DFT (LDA) predicts that Sc4AsTe3 (Cmmm) has a DOS within ~0.2 eV of EF of 0.527 states/eV per atom. DFT-r2SCAN predicts that ScRu₂P₂ (scandium ruthenium phosphide) (No. 139) has a DOS within ~0.2 eV of EF of 0.365 states/eV per atom. r2SCAN-L gives the Ti-Pd-Al compound Ti₂PdAl₃ (No. 166) a DOS within ~0.2 eV of EF of 0.584 states/eV per atom, a spin polarization near the Fermi level of -6.60 % and a maximum site-projected spin moment of 0.770 Bohr magnetons. rMS-RPBEl predicts that L12 Rh₃Ti (uniaxial ε_[001] = +3%, ε⊥ = 0) has a DOS within ~0.2 eV of EF of 0.893 states/eV per atom, an average band velocity magnitude at EF of 4.033 10⁵ m/s, a ΔE vs. the undeformed cell of 13.11 meV per atom and a tension-positive uniaxial stress of 10.58 GPa. WC predicts that Ti₃Si (titanium silicide) (No. 223) has a DOS within ~0.2 eV of EF of 1.468 states/eV per atom. optB88-vdW gives LaAuZn₂Si (lanthanum gold zinc silicide) (No. 44) (with the lattice vectors of LaAuZn₂Ge) a DOS within ~0.2 eV of EF of 0.363 states/eV per atom. r2SCAN+D3(BJ) predicts that CdI2-type titanium ditelluride (with the lattice vectors of TaTe₂) has a DOS within ~0.2 eV of EF of 0.413 states/eV per atom and an average band velocity magnitude at EF of 4.353 10⁵ m/s. DFT-PBEsol predicts that L12 TiPt3 (Pm-3m) (+1% uniaxial strain along [111]) has a DOS within ~0.2 eV of EF of 0.425 states/eV per atom, an average band velocity magnitude at EF of 2.553 10⁵ m/s, a ΔE vs. the undeformed cell of 1.777 meV per atom and a tension-positive uniaxial stress of 3.807 GPa. DFT-PBEsol gives the Cr-Al compound CrAl (No. 221) (remark: not the ground state) a DOS within ~0.2 eV of EF of 0.538 states/eV per atom, an average band velocity magnitude at EF of 3.685 10⁵ m/s, a spin polarization near the Fermi level of -20.21 % and a maximum site-projected spin moment of 2.470 Bohr magnetons. DFT-r2SCAN gives SrTl2Sb2 (R-3m) a DOS within ~0.2 eV of EF of 0.121 states/eV per atom. DFT (LDA) predicts that AgPtSb (silver platinum antimonide) (No. 216) (with the lattice vectors of CuPtSb) has a DOS within ~0.2 eV of EF of 0.429 states/eV per atom and an average band velocity magnitude at EF of 9.360 10⁵ m/s. LDA+SOC predicts that Lu2TeS (R-3m) has a DOS within ~0.2 eV of EF of 0.368 states/eV per atom and an average band velocity magnitude at EF of 3.569 10⁵ m/s. DFT (LDA) predicts that KRhF6 (R-3) (at 15 GPa) has a DOS within ~0.2 eV of EF of 0.636 states/eV per atom, a spin polarization near the Fermi level of -94.11 % and a maximum site-projected spin moment of 1.067 Bohr magnetons. optPBE-vdW gives YRu₂Ga₂C (yttrium ruthenium gallium carbide) (No. 123) a DOS within ~0.2 eV of EF of 0.527 states/eV per atom. DFT-PBEsol gives the Pt-Cd-Ag-Zn compound PtCdAgZn (No. 99) (with the lattice vectors of PtAuAgZn) a DOS within ~0.2 eV of EF of 0.298 states/eV per atom, a direction-averaged Drude plasma frequency of 6.950 eV, an intraband plasma frequency ωp (E ∥ ab) of 6.744 eV, a Drude ħω_p (c-axis component) of 7.346 eV, a direction-averaged ρλ of 10.54 10⁻¹⁶ Ω m² and a bulk resistivity × MFP, basal plane of 10.71 10⁻¹⁶ Ω m². vdW-DF2 gives the Ir-Cu-Zn compound Ir₂CuZn (No. 99) a DOS within ~0.2 eV of EF of 0.897 states/eV per atom, an average band velocity magnitude at EF of 3.132 10⁵ m/s, a polycrystalline shear modulus in the Voigt-Reuss-Hill approximation of 59.51 GPa, an E_Hill of 156.4 GPa, an elastic constant C11 of 270.6 GPa and an elastic constant C12 of 83.69 GPa. rSCAN predicts that the Fe-Rh compound Fe₂Rh (No. 227) has a DOS within ~0.2 eV of EF of 1.033 states/eV per atom, a spin polarization near the Fermi level of -74.03 % and a maximum site-projected spin moment of 2.866 Bohr magnetons. DFT-r2SCAN predicts that the Ni-Au-In compound NiAuIn₄ (No. 123) has a DOS within ~0.2 eV of EF of 0.362 states/eV per atom, a direction-averaged Drude plasma frequency of 7.119 eV, an intraband plasma frequency ωp (E ∥ ab) of 7.328 eV, a Drude ħω_p (c-axis component) of 6.680 eV, a direction-averaged ρλ of 10.85 10⁻¹⁶ Ω m² and a bulk resistivity × MFP, basal plane of 10.32 10⁻¹⁶ Ω m². DFT-PBEsol predicts that Mo5W (P4/mmm) (on the lattice of Ta5W) has a DOS within ~0.2 eV of EF of 0.619 states/eV per atom, a direction-averaged Drude plasma frequency of 7.136 eV, an intraband plasma frequency ωp (E ∥ ab) of 7.183 eV, a Drude ħω_p (c-axis component) of 7.040 eV, a direction-averaged ρλ of 7.558 10⁻¹⁶ Ω m² and a bulk resistivity × MFP, basal plane of 7.525 10⁻¹⁶ Ω m². r2SCAN+SOC predicts that TiRh2 (Cmmm) has a DOS within ~0.2 eV of EF of 0.655 states/eV per atom. DFT-r2SCAN gives the Ba-Ca-Al compound Ba₂CaAl (No. 123) a DOS within ~0.2 eV of EF of 0.784 states/eV per atom, an average band velocity magnitude at EF of 3.467 10⁵ m/s, a direction-averaged Drude plasma frequency of 2.851 eV, an intraband plasma frequency ωp (E ∥ ab) of 3.183 eV, a Drude ħω_p (c-axis component) of 2.031 eV and a direction-averaged ρλ of 26.22 10⁻¹⁶ Ω m². DFT-HSE06 gives BaRhSnGe₂ (barium rhodium tin germanide) (No. 107) (with the lattice vectors of BaNiSnGe₂) a DOS within ~0.2 eV of EF of 0.286 states/eV per atom. TM gives Mo3IrCuAl3 (P3m1) (remark: doubtful: the average over energy may be far from the value at the Fermi level itself, and can even change the other way) a DOS within ~0.2 eV of EF of 0.535 states/eV per atom. r2SCAN+rVV10 predicts that VTa₂NbC₄ (vanadium tantalum niobium carbide) (No. 123) (with the lattice vectors of TiTa₂NbC₄) has a DOS within ~0.2 eV of EF of 0.443 states/eV per atom. DFT-PBEsol gives Z phase (CrNNb) a DOS within ~0.2 eV of EF of 0.374 states/eV per atom. TASK predicts that ThN (Fm-3m) (on the lattice of ScN) has a DOS within ~0.2 eV of EF of 0.341 states/eV per atom and an average band velocity magnitude at EF of 10.81 10⁵ m/s. optPBE-vdW gives MgP₃ (magnesium phosphide) (No. 166) (with the lattice vectors of AlP₃) a DOS within ~0.2 eV of EF of 0.387 states/eV per atom. DFT (LDA) predicts that AsGa₃InSb₃ (No. 8) has a DOS within ~0.2 eV of EF of 0.035 states/eV per atom. HISS gives Rh2CuIn3 (Cmmm) a DOS within ~0.2 eV of EF of 0.285 states/eV per atom. DFT (LDA) gives MnCoPtAl (F-43m) a DOS within ~0.2 eV of EF of 0.393 states/eV per atom, an average band velocity magnitude at EF of 4.771 10⁵ m/s, a spin polarization near the Fermi level of 8.28 % and a maximum site-projected spin moment of 3.354 Bohr magnetons. DFT-PBEsol gives vanadium aluminum carbide MAX phase (No. 194) (-1% axial strain in the [112̄0] direction) a DOS within ~0.2 eV of EF of 0.547 states/eV per atom, a ΔE vs. the undeformed cell of 1.259 meV per atom and a tension-positive uniaxial stress of -3.313 GPa. DFT-HSE06 gives Sn2GePb5 (Cmm2) (+2% biaxial strain in the (001) plane) a DOS within ~0.2 eV of EF of 0.152 states/eV per atom, a ΔE vs. the undeformed cell of 4.365 meV per atom and an average in-plane stress (tensile positive) of 0.901 GPa.